Simulation summary

Q: What does LAK on r2SCAN geometries give for a Zn atom (bonded to 5 O; 2.71 Å from the defect) at interstitial H (charge +1; as a hydroxyl; nearest metals Ga at 2.4 Å, Zn at 2.4 Å, Zn at 2.5 Å, Ga at 2.6 Å and Zn at 2.7 Å) in amorphous GaZnO_x (Ga/Zn = 1/5) (remark: such values missed their lab check; a learned potential made the glass)?
A: The zinc-67 quadrupolar coupling C_Q is -11.7 MHz.